Q: What does PBEsol on HSE06 geometries give for the Ge_Si–V_C pair in 4H-silicon carbide (4H polytype, charge +1, spin 1/2, on the hexagonal site of Si and the quasi-cubic site of C, about Cs symmetry, nucleus: C with 4 Si at 1.85 to 1.89 Å, 1.85 Å from the atom with the most spin, mean of 2 alike)?
A: The ¹³C isotropic hyperfine parameter a_iso is 12.5 MHz, the b(¹³C) (where A∥ = a + 2b) is 2.90 MHz and the Voronoi atomic spin population ρ is 0.030 electrons.